First-principles data

According to DFT (r2SCAN), a (100)-oriented MgAg3 surface [I4/mmm] (10.2 Å slab) has a vacuum work function of 3.95 eV.
According to DFT (PBE), a (111)-oriented L12 Fe3Ni surface (8.1 Å slab) has a vacuum work function of 4.99 eV.
According to DFT (PBEsol), a (010)-cut slab of NiSi (≈10 Å thick, Ni → Co substitution at the outermost Ni sites) has a vacuum work function of 4.99 eV.
According to DFT (PBE), a (10-10)-oriented anti-CdI2-type Ta2C surface (5.4 Å slab) has a vacuum work function of 3.71 eV.
According to DFT (PBEsol), a (001)-oriented ZrNi4As2 surface [P42/mnm] (7.4 Å slab) has a vacuum work function of 4.60 eV.
At the DFT (r2SCAN) level, the (001) surface of epsilon-FeSi [P213] (8.8 Å film) (remark: doubtful) shows a vacuum work function of 4.61 eV.
According to DFT-LDA, a (100)-oriented AuCu2Sn3 surface [C2/m] (10.9 Å slab) has a vacuum work function of 4.45 eV.
At the optB88-vdW level, a (0001)-oriented hcp Cu surface (12.3 Å slab) shows a vacuum work function of 5.06 eV. As measured, Cu (Fm-3m) has a work function of 4.8 eV (photoelectric).
According to LAK, the (110) surface of rock-salt SnSe [Fm-3m] (10.5 Å film) has a vacuum work function of 3.94 eV. Experiment gives SnSe (Pnma) a work function of 3.9 eV.
According to DFT-LDA, the (110) surface of Fe2CoNi [Pmmm] (5.9 Å film) has a vacuum work function of 5.38 eV.
According to DFT (PBEsol), the (110) surface of MoGeSi [C2/m] (12.0 Å film) has a vacuum work function of 4.95 eV.
According to PBE+rVV10L, a (110)-oriented ScAuGe surface [F-43m] (8.9 Å slab) has a vacuum work function of 4.13 eV.